Computed values

| compound | system | theory | remark | result |
|---|---|---|---|---|
| a-In-Ga-O (cation ratio In:Ga = 1:2) | O atom (bonded to 3 Ga at 1.85 to 2.02 Å), quenched, defect-free, sample ID 5 | LAK on r2SCAN geometries | such values missed their lab check; a learned potential made the glass | ¹⁷O quadrupolar coupling constant C_Q 4.83 MHz |
| a-In-Zn-O (cation ratio In:Zn = 5:1) | O atom (bonded to 4 In; 2.73 Å from the defect) at interstitial H (charge -1; as H on metal; nearest metals In at 1.9 Å, In at 1.9 Å, In at 3.1 Å, In at 3.3 Å and Zn at 3.4 Å) | HSE06 on r2SCAN geometries | such values missed their lab check; a learned potential made the glass; usually not the lowest form at this charge | ¹⁷O quadrupolar coupling constant C_Q 1.95 MHz |
| a-Ga-Zn-O (cation ratio Ga:Zn = 1:1) | O atom (neighbours Ga at 1.80 Å (which has 4 O), Zn at 1.88 Å (3 O), Zn at 1.93 Å (4 O); 2.96 Å from the defect) at an O vacancy holding one H (charge +1; as H on metal; the missing O was bonded to 2 Ga and 1 Zn; nearest metals Zn at 1.9 Å, Ga at 2.0 Å, Ga at 3.1 Å, Zn at 3.3 Å and Zn at 3.5 Å) | HSE06 on r2SCAN geometries | such values missed their lab check; a learned potential made the glass | ¹⁷O quadrupolar coupling constant C_Q 4.51 MHz; EFG tensor asymmetry 0.34 |
| a-In-Ga-O (cation ratio In:Ga = 2:1) | O atom (bonded to 3 In and 1 Ga; 3.23 Å from the defect) at an O vacancy holding one H (charge +1; as H on metal; the missing O was bonded to 2 In and 2 Ga; nearest metals Ga at 1.8 Å, In at 2.2 Å, Ga at 2.3 Å, In at 2.4 Å and Ga at 3.4 Å) | LAK on r2SCAN geometries | such values missed their lab check; a learned potential made the glass; the structure isn't a minimum in HSE06 | ¹⁷O quadrupolar coupling constant C_Q -2.77 MHz |